compound; case; method; remark; cation Bader charge averaged over cation layer 7 (layer 1 at the positive polar face) [e]; cation Bader charge averaged over cation layer 8 (layer 1 at the positive polar face) [e]
polar o-phase (Pca21) HfO₂ (111) film with 8 layers of metal ions and vacuum on both sides; polar axis c, with 4 H2O taken up on each face per 45 Å² cell; r2SCAN+rVV10; not checked against measurements; 2.67; 2.67